{"compound": "trigonal W₂ScCsO₈", "space_group": "P3̄m1, No. 164", "method": "HSE06", "calculated minimum direct band gap [eV]": 5.83}
{"compound": "monoclinic TaUFrO₆", "space_group": "P2₁, No. 4", "system": "temperature: 300", "method": "r²SCAN", "lattice thermal conductivity along the c axis at 300 K (BTE, r2SCAN) [W/(m K)]": 1.40}
{"compound": "Au4Al", "space_group": "P213", "measured": "Au4Al (cubic, P4132): density = 16.2 g/cm³", "method": "r²SCAN", "theoretical density [g/cc]": 15.93, "energy relative to competing phases [meV per atom]": -12, "cohesive energy of the solid [eV per atom]": 3.67, "density of states at the Fermi energy [per eV per atom]": 0.28}
{"compound": "hexagonal Pb₂Hg₂SrNa", "space_group": "P6̄m2, No. 187", "method": "phonons alone in PBEsol, at 300 K", "300 K mean free path of conduction electrons [nm]": 5.4}
{"compound": "trigonal Pt₃C₂O₂", "space_group": "P3̄1m, No. 162", "method": "r²SCAN+rVV10", "average volume per atom [Å^3/atom]": 15.2}
{"compound": "monoclinic CsSbO₂", "space_group": "C2/c, No. 15", "method": "HSE06", "low-frequency dielectric constant": 9.5}
{"compound": "cubic HgMg", "space_group": "Pm3̄m, No. 221", "measured": "formation enthalpy = -56.3 kJ/mol for HgMg, or -0.292 eV/atom (298 K, Knudsen effusion mass spectrometry)", "method": "r²SCAN+rVV10", "E_f [eV per atom]": -0.24}
{"compound": "LiPb", "space_group": "R-3m", "measured": "LiPb (ζ): formation enthalpy = -61.2 kJ/mol", "method": "r²SCAN+rVV10", "E_f [eV per atom]": -0.31}
{"compound": "orthorhombic NiMnGdB₆", "space_group": "Imm2, No. 44", "method": "r²SCAN", "E_f [eV per atom]": -0.47}
{"compound": "monoclinic TaNa₃O₄", "space_group": "C2/m, No. 12", "method": "r²SCAN", "low-frequency dielectric constant": 12.3}
{"compound": "tetragonal Tl₃Ca₂Sr", "space_group": "P4/mmm, No. 123", "method": "r²SCAN", "width of the spectral range with hyperbolic behavior [eV]": 0.00, "C*ab": 15, "L*": 83, "a* (+ red, − green)": 8, "color coordinate b*": 12, "minimum ħω_p over polarizations [eV]": 5.81}
{"compound": "cubic Ti₃Sc₂Ca₃O₁₂", "space_group": "Ia3̄d, No. 230", "method": "r²SCAN, of the electrons alone, at long wavelengths", "real part of the refractive index": 1.982, "optical anisotropy Δn": 0.000}
{"compound": "cubic Tl₃Ca", "space_group": "Pm3̄m, No. 221", "method": "r²SCAN", "solar absorptance of a flat surface [%]": 14, "plasmonic quality factor −ε1/ε2 at 532 nm": 2.82, "reflectivity R(λ = 532 nm) [%]": 85, "light transmittance τv of a layer of thickness 10 nm under daylight illumination [%]": 35, "reflectance contrast between polarisations at 532 nm [points]": 0}
{"compound": "K5Na5Ga2O8", "space_group": "Pmc21", "system": "temperature: 200", "method": "r²SCAN", "maximum directional lattice thermal conductivity at 200 K from the Boltzmann transport equation with r2SCAN [W/(m K)]": 1.22, "isotopically pure average lattice thermal conductivity at 200 K (r2SCAN, BTE) [W/(m K)]": 1.08, "r2SCAN BTE 4ph share of heat-carrying phonon scattering at T = 200 K [%]": 12, "κ-weighted median phonon MFP (r2SCAN, BTE, 200 K) [nm]": 4.0}
{"compound": "trigonal ScCuS₂", "space_group": "P3m1, No. 156", "method": "r²SCAN, of the electrons alone, at long wavelengths", "real part of the refractive index": 3.056, "optical anisotropy Δn": 0.003}
{"compound": "Ba2Cu2Ga", "space_group": "P-3m1", "method": "PBEsol", "ω_log [meV]": 6.9, "clean-limit London penetration depth [nm]": 69, "superconducting coherence length in the clean limit [nm]": 157, "Fermi-surface variation of the superconducting energy gap Δ [%]": 90, "λ⟨ω²⟩ [meV²]": 54}
{"compound": "cubic BeRh₃Pa", "space_group": "Pm3̄m, No. 221", "method": "r²SCAN", "total magnetic moment per atom [μ_B/atom]": 0.00}
{"compound": "antiperovskite Li₃HSe", "method": "r²SCAN", "theoretical density [g/cc]": 2.75, "cohesive energy of the solid [eV per atom]": 2.93}
{"compound": "BeGeAs2", "space_group": "I-42d", "method": "HSE06", "calculated bandgap [eV]": 1.29}
{"compound": "monoclinic GaZnTeCl₃", "space_group": "C2/m, No. 12", "method": "r²SCAN+rVV10", "remark": "without LO-TO splitting", "ω_max(Γ) [cm^-1]": 394}
{"compound": "monoclinic PbLa₃BiO₈S₃", "space_group": "Cc, No. 9", "method": "r²SCAN", "E_f [eV per atom]": -2.41}
{"compound": "cubic ZrBaO₃", "method": "r²SCAN+rVV10", "electron density-of-states effective mass [m_0]": 1.51, "minimum directional electron effective mass [m_0]": 0.55, "effective electron mass mn* in the direction of largest mass [m_0]": 0.55, "CB to CB+1 separation ΔE at the CBM k-point [eV]": 0.00, "m*_DOS,h [m_0]": 6.68, "lowest hole effective mass in any crystal direction [m_0]": 2.00}
{"compound": "tetragonal CuNiNaP₂", "space_group": "I4̄m2, No. 119", "method": "phonons alone in PBEsol, at 300 K", "300 K mean free path of conduction electrons [nm]": 10.3}
{"compound": "Sc3CdN", "space_group": "Pm-3m", "method": "r²SCAN+rVV10", "E_f [eV per atom]": -1.15}
{"compound": "monoclinic InTeBr", "space_group": "P2₁/c, No. 14", "method": "derived from perturbation theory for the dielectric response (r²SCAN)", "refractive index for light polarised along the slowest principal axis": 2.55, "average Born effective charge of In [e]": 2.52}
{"compound": "orthorhombic NbNd₃O₇", "space_group": "Cmc2₁, No. 36", "method": "r²SCAN", "remark": "4f moments left out", "total magnetic moment per atom [μ_B/atom]": 0.00}
{"compound": "rhombohedral Al₂MgSe₄", "space_group": "R3̄m, No. 166", "method": "r²SCAN+rVV10 with independent particles and HSE06's gap", "independent-particle electronic dielectric constant": 5.51, "polarization anisotropy of the absorption onset [eV]": 0.42, "maximum theoretical power conversion efficiency (PCE) of a solar absorber layer 500 nm thick [%]": 8.0, "α(589 nm) [per μm]": 0.13}
{"compound": "monoclinic SnGeI₄", "space_group": "P2₁, No. 4", "method": "a calculation of effective masses (r²SCAN on HSE06+D3's structure, without spin-orbit coupling)", "lowest hole effective mass in any crystal direction [m_0]": 0.17, "hole effective mass in the heaviest direction [m_0]": 1.58, "splitting between the top two valence bands at the VBM [eV]": 0.14, "smallest vertical gap to the next band up among states near the conduction band edge [eV]": 0.00, "closest approach in energy of the top valence band to the next lower band around the VBM [eV]": 0.00, "splitting between the spin-up and spin-down conduction band minima [eV]": 0.00}
{"compound": "AgHg2Te2I", "space_group": "Imm2", "method": "HSE06+D3", "average volume per atom [Å^3/atom]": 33.6}
{"compound": "tetragonal Ga₂CaTe₄", "space_group": "P4̄2m, No. 111", "method": "r²SCAN+rVV10", "average volume per atom [Å^3/atom]": 36.1}
{"compound": "hexagonal Hg₄LaCs", "space_group": "P6/mmm, No. 191", "method": "r²SCAN", "theoretical density [g/cc]": 8.90, "energy relative to competing phases [meV per atom]": 8, "cohesive energy of the solid [eV per atom]": 1.51, "density of states at the Fermi energy [per eV per atom]": 0.63}
{"compound": "NbO(PO4)", "space_group": "P42/mbc", "method": "r²SCAN", "total magnetic moment per atom [μ_B/atom]": 0.00}